First-principles data

formula & space group & case & method & remark & result \\
\hline
amorphous SiO$_{2}$ capacitor with TaN(001) electrodes and 4.0 excess O atoms per nm² & - & Si atom (bonded to 3 O at 1.63 to 1.65 Å and 1 Si at 2.41 Å; 1.5 Å from the defect's centre; 3.0 Å into the amorphous SiO2 from the electrode's outer plane) at an O vacancy (3.9 Å into the amorphous SiO2 from the electrode's outer plane) in a stack & PBEsol ΔSCF on r²SCAN geometries & atoms' shifts narrowly missed their lab check; one small model of the interface; the shift's zero is unsure by a few tenths of an eV; the frozen core made Si's shifts 12% too large in test molecules & Si 2p XPS peak shift toward higher binding energy relative to the mean line of defect-free a-SiO$_{2}$ at 3–5.5 Å from the metal -0.95 eV; Si 2p binding-energy shift excluding final-state screening, referenced to the average 3 to 5.5 Å from the metal in amorphous SiO$_{2}$ without the defect 0.01 eV; final-state contribution to the Si 2p core-level shift relative to the average line 3 to 5.5 Å from the metal in defect-free amorphous SiO$_{2}$ -0.96 eV \\
aqueous complexation reaction Ga(C$_{2}$H$_{3}$O$_{2}$)$_{2}$(H$_{2}$O)$_{4}$⁺ + C$_{2}$H$_{3}$O$_{2}$⁻ = Ga(C$_{2}$H$_{3}$O$_{2}$)$_{3}$(H$_{2}$O)$_{3}$⁰ + H$_{2}$O & - & ligand, in any protonation state: acetate & r²SCAN-D4/SMD//B3LYP-D4 with 12 explicit outer waters & the same calculation in ωB97M-V/SMD missed its lab check; the method's mean absolute error on like measurements is 2.9 log units & log K for binding at 25 °C 2.9 \\
amorphous gallium zinc oxide with an atomic Ga:Zn ratio of 1:2 & - & Ga atom (bonded to 4 O; 3.80 Å from the defect) (the higher in coupling of 2 such) at an O vacancy with one H 3.9 Å away (charge -1; as H on metal; the missing O was bonded to 4 Zn; the metals nearest to the vacant site are Zn at 1.6 Å, Zn at 1.8 Å, Zn at 1.9 Å, Zn at 2.1 Å and Zn at 2.9 Å) & LAK on r²SCAN geometries & such values missed their lab check; a learned potential made the glass; it may ionize in a larger cell; metals trap two of the electrons, and in HSE06 such forms are almost never as stable as charge +1 & ⁷¹Ga quadrupole coupling C_Q (eQV_zz/h) 13.6 MHz \\
gas-phase adduct of MoF$_{5}$ with SiHCl$_{3}$ preceding the silylation step that forms Mo(SiCl$_{3}$)F$_{4}$ and HF & - & 2S+1 = 2 & PBE0-D3(BJ)//ωB97X-D3(BJ) & not checked against measurements & H(298 K) − ΣH(free reactants, 298 K) -21.0 kJ mol⁻¹ \\
amorphous indium gallium oxide (In:Ga = 1:2 in atomic ratio) with interstitial hydrogen & - & 180-atom cell, configuration 4 & r²SCAN + transition-state theory & a learned potential made the glass; not checked against measurements & proton-to-deuteron diffusion coefficient ratio at 100 °C 2.3 \\
CuAu & P4/mmm, #123 & brittle cleavage parallel to the (111) crystallographic plane, L1₀-ordered, cleavage between atomic layers 2.23 Å apart, exposing copper and gold on each side & r²SCAN & not checked against measurements & relaxed W$_{sep}$ (1×1 cell, total for the two surfaces) 2.23 J m-2; unrelaxed work of separation (both surfaces combined) 2.27 J m-2; σ$_{max}$ of the rigid traction–separation curve 16.3 GPa; opening displacement at peak traction 0.45 angstrom; ideal work of separation per severed bond (no relaxation) 0.31 eV \\
ScN & Fm-3m & in tension along [110], other stresses relaxed & RPBE & not checked against measurements; in r2SCAN an instability sets in before the peak & engineering tensile strain at peak stress 27.5 % \\
baddeleyite (zirconia) & - & gallium atom occupying a zirconium lattice site complexed with a fluorine interstitial (Ga$_{\mathrm{Zr}}$–F$_{\mathrm{i}}$), lowest formation energy configuration for each q & DD-r²SCAN & not checked against measurements & lowest eigenvalue of the elastic dipole tensor in charge state 0 (positive for lattice expansion) -9.8 eV; intermediate principal elastic dipole component, charge 0 (sign convention: positive = expansive) 3.1 eV; largest principal value of the elastic dipole tensor in charge state 0 (positive for lattice expansion) 12.3 eV \\